{"compound": "Bi3FeO6", "space_group": "No. 36", "method": "HSE06", "average altermagnetic spin splitting (HSE06) [eV]": 0.028}
{"compound": "DyCrGeO5", "space_group": "Pbam", "method": "a test of r2SCAN+U's magnetic order (no splitting calculated)", "average altermagnetic spin splitting (HSE06) [eV]": 0.000}
{"compound": "NdCrS3", "space_group": "Pnma", "method": "a test of r2SCAN's magnetic order (no splitting calculated)", "average altermagnetic spin splitting (HSE06) [eV]": 0.000}
{"compound": "Cu3(PO4)2", "space_group": "P21/c", "method": "a study of an altermagnet's splitting in HSE06 (with r2SCAN's k-mesh correction)", "remark": "from a coarse k-mesh", "average altermagnetic spin splitting (HSE06) [eV]": 0.015}
{"compound": "Ba4Mn2Ta2O11F", "space_group": "P42/mmc", "method": "HSE06", "average altermagnetic spin splitting (HSE06) [eV]": 0.145}
{"compound": "Mo8O21", "space_group": "No. 5", "method": "HSE06", "average altermagnetic spin splitting (HSE06) [eV]": 0.142}
{"compound": "Co2O(AsO4)", "space_group": "C2/c", "method": "HSE06", "average altermagnetic spin splitting (HSE06) [eV]": 0.064}
{"compound": "BiCoO3", "space_group": "No. 9", "method": "HSE06", "average altermagnetic spin splitting (HSE06) [eV]": 0.085}
{"compound": "Co2SnBr6", "space_group": "No. 107", "method": "HSE06", "average altermagnetic spin splitting (HSE06) [eV]": 0.030}
{"compound": "Ba2La4CuPtO10", "space_group": "No. 65", "method": "a test of r2SCAN+U's magnetic order (no splitting calculated)", "remark": "not an altermagnet", "average altermagnetic spin splitting (HSE06) [eV]": 0.000}
{"compound": "TiTcO4", "space_group": "No. 113", "method": "a test of r2SCAN+U's magnetic order (no splitting calculated)", "remark": "not an altermagnet", "average altermagnetic spin splitting (HSE06) [eV]": 0.000}
{"compound": "NiSeO3", "space_group": "Pnma", "method": "HSE06", "average altermagnetic spin splitting (HSE06) [eV]": 0.025}